First-principles data

* 4H-SiC (space group P63mc), As on Si's site next to vanadium (V, which isn't a vacancy) on Si's site, in its lowest form at each charge: hybrid DFT (HSE06) (remark: not checked against measurements) formation energy change ΔE_form of the defect in charge state 0 for a -1.5% hydrostatic change in cell volume 173 meV, formation energy change ΔE_form of the defect in charge state 0 for a +1.5% hydrostatic change in cell volume -169 meV, change in defect formation energy at -2% biaxial strain in the (001) plane for charge state 0 457 meV, change in defect formation energy at +2% biaxial strain in the (001) plane for charge state 0 -468 meV, formation enthalpy change of the defect in charge state 0 with uniaxial loading along [100] to -1% strain, preferred orientation 88 meV, formation enthalpy change of the defect in charge state 0 with uniaxial loading along [100] to +1% strain, preferred orientation -96 meV
* reactant complex of the gas-phase oxidative addition NbHCp2 + Si2H6 → NbH(SiH3)2Cp2, in the S = 1 spin state: PBE0-D3(BJ)//ωB97X-D3(BJ) (remark: not checked against measurements) enthalpy relative to the separated reactants at 298 K -14.7 kJ/mol